Calculated properties

| Crystal | Case | Method | Remark | Result |
|---|---|---|---|---|
| α-cristobalite SiO2(101) with 4.9 single silanols per nm² | band of the symmetric C-H stretch of CH3 bonded to O (2 modes per cell) at the reacting site after the step O-Hf(OMe)3* → O-HfH(OMe)2* + H2C=O (earlier: Hf(OMe)4 monomer binds at O-H and loses OMe as MeOH), 1.6 nm² cell | rev-vdW-DF2 | not checked against measurements; the product may have lower forms | surface-normal component of the infrared intensity per cell 18 km/mol |
| adsorbate-free Mo(110) | band of the rock of CH3 bonded to C (mixed with the C-C stretch of CH3 bonded to C; the 3rd highest in wavenumber of 3 such; 2 modes per cell) at the reacting site after the step AlMe2(OiPr) → AlMe(OiPr)* + Me*, cell area 1.1 nm² | GGA-PBEsol | not checked against measurements; the product may have lower forms | surface-normal component of the infrared intensity per cell 1.1 km/mol |
| amorphous Si3N4 with 4.3 NH2 and 4.3 NH per nm² | band of the antisymmetric N-H stretch of NH2 bonded to Si (the higher in wavenumber of 2 such; one mode per cell) at the reacting site before the step N-H* + HfCl4 → N-HfCl3* + HCl, 1.2 nm² cell | r2SCAN+rVV10 | not checked against measurements; one small patch, and a learned potential made the glass | surface-normal component of the infrared intensity per cell 3.0 km/mol |
| adsorbate-free Cu(111) | band of the bend of CH bonded to two C and Cu (mixed with the bend of CH bonded to two C; the 2nd highest in wavenumber of 8 such; one mode per cell) at the reacting site after the step RuCp2 → Ru(C5H5)* + C5H5*, cell area 0.9 nm² | r2SCAN+rVV10 | not checked against measurements; the product may have lower forms | surface-normal component of the infrared intensity per cell 0.0 km/mol |
| amorphous InGaZnO4 surface with 6.9 OH groups per nm² | band of the antisymmetric C-H stretch of CH3 bonded to Si (the lower in wavenumber of 2 such; one mode per cell) at the reacting site after the step O-H* + O-SiMe2(NMe2)* → (O)2SiMe2* + HNMe2 (earlier: SiMe2(NMe2)2 binds at O-H and loses NMe2 as HNMe2), cell area 1.2 nm² | r2SCAN+rVV10 | not checked against measurements; one small patch, and a learned potential made the glass; the product may have lower forms | surface-normal component of the infrared intensity per cell 4.0 km/mol |
| bare Ir(111) | band of the bend of IrH bonded to 9 Ir (2 modes per cell) at the reacting site after the step OH* → O* + H* (earlier: OH is adsorbed alone), 1.0 nm² cell | GGA-PBEsol | not checked against measurements; the product may have lower forms | surface-normal component of the infrared intensity per cell 0.0 km/mol |
| bare Si(001)-2×1 | band of the symmetric N-H stretch of NH2 bonded to Si (one mode per cell) at the reacting site after the step NH3(g) → NH2* + H* (at the two atoms of one dimer (bare Si and bare Si)), cell area 2.4 nm² | r2SCAN+rVV10 | not checked against measurements; the product may have lower forms | surface-normal component of the infrared intensity per cell 7.8 km/mol |
| hydroxyl-terminated monoclinic HfO2(-111) with 2.3 terminal and 2.3 bridged OH per nm² | band of the O-H stretch of OH bonded to Hf (one mode per cell) at the reacting site before the step O-H* + MoOCl4 → O-MoOCl3* + HCl, cell area 1.3 nm² | rev-vdW-DF2 | not checked against measurements; other bonds also changed, which the equation doesn't show | surface-normal component of the infrared intensity per cell 12 km/mol |
| adsorbate-free Ru(0001) | band of the symmetric Ru-Si stretch of SiH bonded to three Ru (one mode per cell) at the reacting site before the step SiH3* → SiH2* + H* (earlier: SiH4 dissociates at its bond to H), cell area 1.0 nm² | r2SCAN+rVV10 | not checked against measurements; other bonds also changed, which the equation doesn't show | surface-normal component of the infrared intensity per cell 3.5 km/mol |
| adsorbate-free Ag(111) | band of the rock of CH3 bonded to N (mixed with the antisymmetric N-C stretch of CH3 bonded to N; the 3rd highest in wavenumber of 3 such; one mode per cell) at the reacting site after the step SiMe3(NMe2) → SiMe3* + NMe2*, cell area 1.2 nm² | r2SCAN+rVV10 | not checked against measurements; the product may have lower forms | surface-normal component of the infrared intensity per cell 0.0 km/mol |
| OH-terminated α-Al2O3(0001) with 15.3 bridging OH nm⁻² | band of the antisymmetric C-H stretch of CH3 bonded to Si (6 modes per cell) at the reacting site before the step O-SiMe3* + Al2Me6 → O-Al2Me5* + SiMe4 (earlier: SiMe3(NMe2) binds at O-H and loses NMe2 as HNMe2), cell area 1.4 nm² | GGA-PBEsol | not checked against measurements; rough, from few k-points | absolute IR intensity A per cell (E ∥ surface, both directions summed) 54 km/mol |
| (110) surface of GaAs with one OH group bonded to each outermost gallium and one hydrogen atom to each outermost arsenic | band of the O-H stretch of hydrogen-bonded OH bonded to Ga (one mode per cell) at the reacting site after the step O-H* + MoO2Cl2 → O-MoO2Cl* + HCl, cell area 1.4 nm² | GGA-PBEsol | not checked against measurements; the product may have lower forms; rough, from few k-points | absolute IR intensity A per cell (E ∥ surface, both directions summed) 1100 km/mol |